Calculated properties

DFT (r2SCAN) run on monoclinic intermetallic Zr₂Ta₂NbRu (C2/m) finished: density = 10.60 g/cm³, mean distance to the nearest neighbour = 2.821 Å, lattice constant a = 9.117 Å, lattice constant b = 5.620 Å, lattice constant c = 5.344 Å, β of the conventional cell = 122.3 °